Q: What does transition-state theory on HSE06-D3(BJ)//r2SCAN+rVV10 give for the reaction SnH3* → SnH2* + H* (decomposition of an adsorbed fragment; the group's H moves to a surface Ge atom that is bonded to its site, and its Sn atom bonds to a surface Ge atom that is bonded to its site) at neighbouring atoms of two dimers in one row (Ge-SnH3 and Ge-H) on Ge(001) 2×1 surface without co-adsorbates (2.56 nm² cell) (remark: r2SCAN+rVV10 missed its lab check on barriers; a state with two lone dangling bonds may have a lower, spin-polarized form)?
A: The common logarithm of the reaction rate constant over the barrier (s⁻¹) at T = 300 °C is 9.9, the common logarithm of the reaction rate constant over the barrier (s⁻¹) at T = 400 °C is 10.3 and the common logarithm of the reaction rate constant over the barrier (s⁻¹) at T = 500 °C is 10.5.

Task: estimate the transition-state theory on r2SCAN+rVV10 result for the reaction O-VO(OiPr)2* → O-VHO(OiPr)* + Me2C=O (β-hydride elimination; following O-H* + VO(OiPr)3 → O-VO(OiPr)2* + iPrOH; the grafted V is bonded to one O of the surface) on α-cristobalite SiO2(101) with 4.9 single silanols per nm² (1.63 nm² cell) (remark: not checked against measurements; the products lie above the transition state).
Answer: common logarithm of the reaction rate constant over the barrier (s⁻¹) at T = 100 °C -12.3, common logarithm of the reaction rate constant over the barrier (s⁻¹) at T = 200 °C -6.9, common logarithm of the reaction rate constant over the barrier (s⁻¹) at T = 300 °C -3.4 and common logarithm of the reaction rate constant over the barrier (s⁻¹) at T = 400 °C -1.0

Q: What does transition-state theory on RPBE//r2SCAN+rVV10 give for the reaction O-Zr(C5H5)(NMe2)2* + H2O → O-Zr(C5H5)(NMe2)(OH)* + HNMe2 (co-reactant's ligand exchange; following O-H* + ZrCp(NMe2)3 → O-Zr(C5H5)(NMe2)2* + HNMe2; the grafted Zr is bonded to two O of the surface) on amorphous InGaZnO4 with 6.9×10¹⁴ OH/cm² (1.16 nm² cell) (remark: r2SCAN+rVV10 missed its lab check on barriers; a higher saddle may lie on the way; a lower path may exist; one patch of a glass that a learned potential made; the products lie above the transition state; the saddle may be that of another motion)?
A: The log10[k(300 °C)/s⁻¹], starting from the adsorbed state is 10.0.

Task: estimate the transition-state theory on rev-vdW-DF2//r2SCAN+rVV10 result for the reaction NH2* + aniline → NHPh* + NH3 (surface group's replacement) on β-Si3N4(0001) with 6.0 NH2 and 6.0 NH per nm² (1.50 nm² cell) (remark: not checked against measurements).
Answer: base-10 log of the elementary-step rate constant, in s⁻¹, from the adsorbed initial state at 100 °C -15.7, base-10 log of the elementary-step rate constant, in s⁻¹, from the adsorbed initial state at 200 °C -9.8, base-10 log of the elementary-step rate constant, in s⁻¹, from the adsorbed initial state at 300 °C -5.9 and base-10 log of the elementary-step rate constant, in s⁻¹, from the adsorbed initial state at 400 °C -3.2

Task: estimate the transition-state theory on RPBE//r2SCAN+rVV10 result for the reaction O-H* + O-HfCl3* → (O)2HfCl2* + HCl (later ligand exchange; following O-H* + HfCl4 → O-HfCl3* + HCl; the grafted Hf is bonded to one O and one OH of the surface) on amorphous HfO2 with 6.7 OH per nm² (1.19 nm² cell) (remark: r2SCAN+rVV10 missed its lab check on barriers; a higher saddle may lie on the way; may be largely strain; one patch of a glass that a learned potential made).
Answer: common logarithm of the reaction rate constant over the barrier (s⁻¹) at T = 100 °C -1.7, common logarithm of the reaction rate constant over the barrier (s⁻¹) at T = 200 °C 1.2, common logarithm of the reaction rate constant over the barrier (s⁻¹) at T = 300 °C 3.1 and common logarithm of the reaction rate constant over the barrier (s⁻¹) at T = 400 °C 4.4

Task: estimate the transition-state theory on rev-vdW-DF2//r2SCAN+rVV10 result for the reaction Si-H* + Co(iPr-amd)2 → Si-Co(iPr-amd)* + HiPr-amd (ligand exchange on a hydrogen-ended surface; iPr-amd = N,N'-diisopropylacetamidinato) on 2×1-reconstructed Si(100) with each dimer atom terminated by one H (1.18 nm² cell) (remark: not checked against measurements; crowded by its periodic images; the products lie above the transition state).
Answer: log10[k(100 °C)/s⁻¹], starting from the adsorbed state 4.9, log10[k(200 °C)/s⁻¹], starting from the adsorbed state 6.7, log10[k(300 °C)/s⁻¹], starting from the adsorbed state 7.8 and log10[k(400 °C)/s⁻¹], starting from the adsorbed state 8.6

Task: estimate the transition-state theory on ωB97M-V//r2SCAN+rVV10 with a CCSD(T) cluster correction result for the reaction O-H* + InMe3 → O-InMe2* + CH4 (first ligand exchange) on Si0.5Ge0.5(100), with OH on each dimer's Si and H on its Ge, on alternate sides of the row (1.22 nm² cell) (remark: r2SCAN+rVV10 missed its lab check on barriers; one random arrangement of the alloy).
Answer: log10[k(300 °C)/s⁻¹], starting from the adsorbed state 5.2 and log10[k(400 °C)/s⁻¹], starting from the adsorbed state 6.4

Task: estimate the transition-state theory on RPBE//r2SCAN+rVV10 result for the reaction BH3 → BH2* + H* (dissociative adsorption) on clean Al(111) (1.10 nm² cell) (remark: r2SCAN+rVV10 missed its lab check on barriers).
Answer: log10[k(100 °C)/s⁻¹], starting from the adsorbed state -1.5, log10[k(200 °C)/s⁻¹], starting from the adsorbed state 1.6, log10[k(300 °C)/s⁻¹], starting from the adsorbed state 3.7 and log10[k(400 °C)/s⁻¹], starting from the adsorbed state 5.2

Q: What does transition-state theory on r2SCAN+rVV10 give for the reaction CH3* + H* → CH4(g) (recombinative desorption) at two bonded surface atoms (Ga-CH3 and As-H) on otherwise clean GaAs(110) under +1.5% in-plane strain (1.39 nm² cell) (remark: this method missed its lab check on barriers; a higher saddle may lie on the way)?
A: The common logarithm of the reaction rate constant over the barrier (s⁻¹) at T = 400 °C is 1.8, the common logarithm of the reaction rate constant over the barrier (s⁻¹) at T = 550 °C is 3.8 and the common logarithm of the reaction rate constant over the barrier (s⁻¹) at T = 700 °C is 5.3.

Q: What does transition-state theory on HSE06-D3(BJ)//r2SCAN+rVV10 give for the reaction I* + H* → HI(g) (recombinative desorption) at the two atoms of one dimer (Ge-I and Sn-H) on otherwise chlorine-terminated Ge(001) 2x1 surface (2.56 nm² cell) (remark: r2SCAN+rVV10 missed its lab check on barriers; the products lie above the transition state)?
A: The common logarithm of the reaction rate constant over the barrier (s⁻¹) at T = 300 °C is 2.6, the common logarithm of the reaction rate constant over the barrier (s⁻¹) at T = 400 °C is 4.1 and the common logarithm of the reaction rate constant over the barrier (s⁻¹) at T = 500 °C is 5.3.

Task: estimate the transition-state theory on rev-vdW-DF2//r2SCAN+rVV10 result for the reaction O-H* + InBr3 → O-InBr2* + HBr (first ligand exchange) on bixbyite-structure In2O3(111) surface hydroxylated with 3.4 bridge-bonded OH per nm² (1.78 nm² cell) (remark: r2SCAN+rVV10 missed its lab check on barriers; the products lie above the transition state; the saddle may be that of another motion).
Answer: log10[k(100 °C)/s⁻¹], starting from the adsorbed state -7.6, log10[k(200 °C)/s⁻¹], starting from the adsorbed state -3.0, log10[k(300 °C)/s⁻¹], starting from the adsorbed state 0.0 and log10[k(400 °C)/s⁻¹], starting from the adsorbed state 2.2

Task: estimate the transition-state theory on rev-vdW-DF2//r2SCAN+rVV10 result for the reaction O-H* + ZnEt2 → O-ZnEt* + C2H6 (first ligand exchange) on (OH + H)/AlN(10-10) at a coverage of one OH on each surface Al and one H on each surface N (0.93 nm² cell) (remark: r2SCAN+rVV10 missed its lab check on barriers).
Answer: base-10 log of the elementary-step rate constant, in s⁻¹, from the adsorbed initial state at 100 °C 5.6, base-10 log of the elementary-step rate constant, in s⁻¹, from the adsorbed initial state at 200 °C 7.2, base-10 log of the elementary-step rate constant, in s⁻¹, from the adsorbed initial state at 300 °C 8.3 and base-10 log of the elementary-step rate constant, in s⁻¹, from the adsorbed initial state at 400 °C 9.1